{"formula": "gas-phase dissociative electron attachment e⁻ + Mo(NtBu)2 → Mo(NtBu) + NtBu⁻", "xc": "ωB97M-V//ωB97X-D3(BJ)", "remark": "not checked against measurements; far from the other functionals; a ground state's spin is unsure", "0 K thermochemical threshold energy [eV]": 4.27}
{"formula": "CoSi2", "sg": "No. 225", "case": "free-standing (111) nanofilm (thickness 3.07 nm), 30 atomic layers thick, terminated on each side by Si 0.77 Å above the next Co plane before relaxation, ordered top-side F adsorption at 8.2×10¹⁴ atoms/cm², [1-21] transport at 300 K", "xc": "r2SCAN meta-GGA", "remark": "not checked against measurements", "ballistic conductance per unit width [G₀/nm]": 27.8, "area-specific ballistic conductance G_bal/A [×10¹⁵ S/m²]": 0.702, "(G_bal/A)/(G_bal/A)_bulk": 0.865, "(σ/τ)/(σ/τ)_bulk at equal constant τ": 0.718, "G_bal/G_bal,clean along the same crystal direction": 0.923}
{"formula": "amorphous In-Ga-Zn oxide (In:Ga:Zn = 1:3:6)", "case": "O vacancy (charge +1; the missing O was bonded to 2 Ga and 1 Zn; nearest metals Ga at 1.8 Å, Zn at 2.2 Å, Ga at 2.3 Å, Zn at 3.1 Å and Ga at 3.1 Å)", "xc": "LAK on r2SCAN geometries", "remark": "not checked against measurements; a learned potential made the glass; it may ionize in a larger cell; this form is never the stable one in HSE06", "rms width of the whole ESR spectrum from In, Ga and H hyperfine coupling [mT]": 110.7, "root-mean-square width of the entire electron spin resonance spectrum arising from indium, gallium and hydrogen hyperfine interactions (neglecting the nucleus that broadens it most) [mT]": 5.5, "participation ratio P of the spin distribution (~150-atom cell, whole cell = 1)": 0.034}
{"formula": "gaseous CFCl2Br", "case": "name: bromodichlorofluoromethane", "xc": "B2GP-PLYP-D3(BJ)//ωB97X-D3(BJ)", "remark": "not checked against measurements", "AIE (cation is a loosely bound fragment complex) [eV]": 10.38, "adiabatic electron affinity [eV]": 1.26}